{"compound": "B1 Cl1 O3 Sn2", "space_group": "P321", "method": "LAK", "volume per atom [Å³ per atom]": 19}
{"compound": "intermetallic ZrRhAl5", "space_group": "P4/mmm", "method": "HSE03", "average DOS within approximately ±0.4 eV of the Fermi level [states/eV per atom]": 0.263}
{"compound": "ordered MoSe0.5Te1.5", "space_group": "C2/m", "system": "atomically thin sheet, 1L nanosheet", "method": "rMS-RPBEl", "remark": "doubtful", "E_vac − E_CBM [eV]": 3.6}
{"compound": "CaIn3Bi2", "space_group": "C2/c", "method": "r²SCAN", "ΔH_f [eV per atom]": -0.3}
{"compound": "ordered HfS1.5Te0.5", "space_group": "C2/m", "method": "rVV10", "volume per atom [Å³ per atom]": 25}
{"compound": "gold copper silver sulfide (Au2CuAgS8)", "space_group": "P2", "method": "HSE", "volume per atom [Å³ per atom]": 20}
{"compound": "MgCd2S2Te", "space_group": "P3m1", "method": "GGA-PBEsol", "bulk modulus [GPa]": 50}
{"compound": "intermetallic Pd12AlCd3", "space_group": "Im-3m", "method": "PET-OMat-S (machine-learned potential)", "volume per atom [Å³ per atom]": 16}
{"compound": "tantalum ruthenium germanide (TaRuGe)", "space_group": "P-6m2", "system": "(11-20) slab, film thickness 10.6 Å", "method": "GAM", "work function [eV]": 4.4}
{"compound": "Hf1 S1 Te1", "space_group": "P2/m", "system": "atomically thin sheet, number of layers: 2", "method": "r2SCAN+rVV10", "energy of cleavage [J m⁻²]": 0.3}
{"compound": "barium nickel oxide (Ba2NiO4)", "space_group": "I4/mmm", "system": "(001) slab, film thickness 6.4 Å", "method": "PBEsol+DMFT", "maximum long-time d-shell magnetic moment in the paramagnetic phase [Bohr magnetons]": 0.214, "instantaneous d-shell moment (maximum over sites) [Bohr magnetons]": 1.246, "quasi-particle mass in units of the bare band mass": 1.242}
{"compound": "CsRbHOCl", "space_group": "Cm", "system": "(010) surface, 12.9 Å film", "method": "r2SCAN+D4", "E_vac − E_CBM [eV]": 1.0}
{"compound": "Co1 F1 Li1 O4 S1", "space_group": "P-1", "system": "neutral Li vacancy, 32-atom simulation cell", "method": "GGA-PBEsol", "remark": "doubtful", "calculated widest gap in the density of states around E_F [eV]": 0.704}
{"compound": "intermetallic Pt2Sn5", "space_group": "R-3m", "method": "HSE", "calculated band-gap energy [eV]": 0.0}
{"compound": "BiNbO4", "space_group": "Cmc21", "system": "(110) surface, 7.6 Å film", "method": "r²SCAN", "mean distance to the closest neighbouring atom [Å]": 1.972, "slab thickness d between the centres of the outermost atoms [Å]": 7.228, "minimum nearest-neighbour distance [Å]": 1.748}
{"compound": "intermetallic LaAu3Al3", "space_group": "Pmmn", "system": "(100) slab, film thickness 8.8 Å", "method": "r²SCAN", "surface energy per unit area [J m⁻²]": 1.2}
{"compound": "intermetallic CrAu8Ag2", "space_group": "P-1", "system": "(001) slab, film thickness 7.6 Å", "method": "GGA-PBEsol", "remark": "not the ground state", "work function [eV]": 4.9}
{"compound": "Cs2Ga3", "space_group": "I4/mmm", "method": "r2SCAN+SOC", "remark": "doubtful: it includes the strain energy of another functional's geometry", "ΔH_f [eV per atom]": -0.2}
{"compound": "Ta3WCu4Al4", "space_group": "Cm", "system": "neutral Cu-on-Al antisite (next to 2 Al, 4 Cu and 6 Ta), 36-atom cell", "method": "r2SCAN+SOC", "remark": "doubtful: the average over energy may be far from the value at the Fermi level itself, and can even change the other way", "average DOS within approximately ±0.4 eV of the Fermi level [states/eV per atom]": 0.488}
{"compound": "lead cadmium sulfide (Pb2CdS3)", "space_group": "Cmcm", "system": "(001) slab, film thickness 11.7 Å", "method": "r2SCAN+SOC", "E_vac − E_VBM [eV]": 4.7}
{"compound": "Cl3 Hg1 I1 In2 Pb1", "space_group": "Cm", "method": "r²SCAN", "average nearest-neighbor distance around Cl (CN = 2) [Å]": 2.920, "average nearest-neighbor distance around I (CN = 2) [Å]": 3.248}
{"compound": "ordered Ga0.4Al0.6N", "space_group": "C2/m", "system": "(100) slab, film thickness 9.8 Å", "method": "HSE", "surface energy per unit area [J m⁻²]": 1.8}
{"compound": "Cl1 Co1 F1", "system": "neutral Co vacancy in a sheet, 36-atom simulation cell", "method": "HSE", "remark": "doubtful", "calculated widest gap in the density of states around E_F [eV]": 0.898}
{"compound": "yttrium rhodium antimonide (YRhSb)", "space_group": "F-43m", "method": "GGA-PBEsol", "remark": "without LO-TO splitting", "highest optical phonon frequency at Γ [cm^-1]": 179}
{"compound": "intermetallic Ti2TaMo3", "space_group": "P3m1", "system": "neutral Ti-on-Ta antisite defect, pure-element reservoirs, 36-atom supercell", "method": "HSE", "remark": "doubtful: it includes the strain energy of another functional's geometry", "energy of formation [eV]": 0.2}
{"compound": "MgCd2SSe2", "space_group": "Immm", "system": "(100) surface, 7.8 Å film", "method": "HSE", "calculated band-gap energy [eV]": 1.3}
{"compound": "manganese platinum nitride (Mn3PtN)", "space_group": "P-4m2", "system": "neutral O at an interstitial site, 40-atom simulation cell", "method": "N12", "average DOS within approximately ±0.4 eV of the Fermi level [states/eV per atom]": 0.898, "spin polarisation of the electronic states near the Fermi level [%]": 6.85, "total spin magnetic moment of the cell [Bohr magnetons]": 1.592, "highest spin magnetic moment among all atomic sites [Bohr magnetons]": 3.233}
{"compound": "scandium zinc silicide (Sc2Zn3Si)", "space_group": "Fmmm", "method": "vdW-DF-C09", "calculated band-gap energy [eV]": 0.0}
{"compound": "tantalum nitride (Ta4N5)", "space_group": "I4/m", "system": "(100) slab, film thickness 13.6 Å", "method": "MACE-MPA-0 (machine-learned potential)", "surface energy per unit area [J m⁻²]": 1.9}
{"compound": "9R elemental lithium", "space_group": "R-3m", "system": "(0001) slab, film thickness 5.0 Å", "experimental value": "Li (Im-3m): work function = 2.91 eV", "method": "r²SCAN", "remark": "doubtful", "work function [eV]": 3.4}
{"compound": "scandium dioxide", "space_group": "C2/m", "system": "(010) slab, film thickness 8.4 Å", "method": "GW (G₀W₀@PBE)", "calculated smallest valence-to-conduction band gap at the same k-point [eV]": 4.808}
{"compound": "strontium calcium aluminum oxide (SrCaAl2O5)", "space_group": "Cm", "method": "rigid-ion Morse (force field)", "volume per atom [Å³ per atom]": 12}